Q: What does DFT-PBEsol give for Sr2CdZnO2S2 (P3m1)?
A: The C13 is 47.12 GPa, the C33 is 88.37 GPa, the C44 is 30.02 GPa, the Poisson's ratio (Voigt–Reuss–Hill average) is 0.311, the speed of sound (longitudinal, polycrystalline) is 4.731 km s⁻¹ and the S-wave velocity of the polycrystalline material is 2.478 km s⁻¹.

Q: What does DFT-PBEsol give for HfSeI2 (R3m) (remark: doubtful: it relaxed to a cell whose proportions differ from the given one's by over 8%)?
A: The C13 is 8.27 GPa, the C33 is 19.54 GPa, the C44 is 11.79 GPa, the Poisson's ratio (Voigt–Reuss–Hill average) is 0.297, the speed of sound (longitudinal, polycrystalline) is 2.268 km s⁻¹ and the S-wave velocity of the polycrystalline material is 1.219 km s⁻¹.

Q: What does DFT-r2SCAN give for ZnAlAsSe (R3m)?
A: The C13 is 36.81 GPa, the C33 is 137.6 GPa, the C44 is 32.90 GPa, the Poisson's ratio (Voigt–Reuss–Hill average) is 0.272, the speed of sound (longitudinal, polycrystalline) is 5.170 km s⁻¹ and the S-wave velocity of the polycrystalline material is 2.892 km s⁻¹.

Task: estimate the DFT-PBEsol result for AlB2-type NbB2 (P6/mmm).
Answer: C13 196.2 GPa, C33 461.6 GPa, C44 238.9 GPa, Poisson's ratio (Voigt–Reuss–Hill average) 0.208, speed of sound (longitudinal, polycrystalline) 9.236 km s⁻¹ and S-wave velocity of the polycrystalline material 5.607 km s⁻¹

Task: estimate the DFT-r2SCAN result for RbLaSe2 (R-3m) (on the lattice of RbLaS2).
Answer: C13 41.98 GPa, C33 76.33 GPa, C44 34.32 GPa, Poisson's ratio (Voigt–Reuss–Hill average) 0.301, speed of sound (longitudinal, polycrystalline) 4.158 km s⁻¹ and S-wave velocity of the polycrystalline material 2.218 km s⁻¹

Task: estimate the DFT (LDA) result for PtS2 (P63mc).
Answer: C13 34.99 GPa, C33 58.61 GPa, C44 23.36 GPa and Poisson's ratio (Voigt–Reuss–Hill average) 0.278

Q: What does rev-vdW-DF2 give for ZnSiS (P3m1)?
A: The C13 is 45.84 GPa, the C33 is 133.9 GPa, the C44 is 19.88 GPa and the Poisson's ratio (Voigt–Reuss–Hill average) is 0.338.

Task: estimate the DFT-r2SCAN result for Mn2Co3Si (P63/mmc) (on the lattice of Ti2Co3Si).
Answer: C13 104.1 GPa, C33 258.0 GPa, C44 63.38 GPa, maximum site-projected spin moment 3.768 μ_B, Poisson's ratio (Voigt–Reuss–Hill average) 0.304 and speed of sound (longitudinal, polycrystalline) 5.970 km s⁻¹

Task: estimate the DFT-r2SCAN result for Ru2NiAl intermetallic (P4/mmm).
Answer: C13 198.9 GPa, C33 346.9 GPa, C44 176.3 GPa, Poisson's ratio (Voigt–Reuss–Hill average) 0.281, speed of sound (longitudinal, polycrystalline) 6.648 km s⁻¹ and S-wave velocity of the polycrystalline material 3.667 km s⁻¹

Q: What does DFT-PBEsol give for D022-MgAl3 (I4/mmm)?
A: The C13 is 49.11 GPa, the C33 is 107.5 GPa, the C44 is 37.97 GPa, the Poisson's ratio (Voigt–Reuss–Hill average) is 0.286, the speed of sound (longitudinal, polycrystalline) is 6.799 km s⁻¹ and the S-wave velocity of the polycrystalline material is 3.719 km s⁻¹.

Task: estimate the DFT-HSE06 result for MgTiGa2 intermetallic (P4/mmm).
Answer: C13 55.48 GPa, C33 186.1 GPa, C44 66.43 GPa, Poisson's ratio (Voigt–Reuss–Hill average) 0.204, speed of sound (longitudinal, polycrystalline) 5.853 km s⁻¹ and S-wave velocity of the polycrystalline material 3.567 km s⁻¹

Q: What does DFT-r2SCAN give for the magnesium sodium tin sulfide MgNa2SnS4 (I-4) (in the MgNa2SnSe4 lattice)?
A: The C13 is 12.64 GPa, the C33 is 16.65 GPa, the C44 is 17.07 GPa, the Poisson's ratio (Voigt–Reuss–Hill average) is 0.216, the speed of sound (longitudinal, polycrystalline) is 3.724 km s⁻¹ and the S-wave velocity of the polycrystalline material is 2.242 km s⁻¹.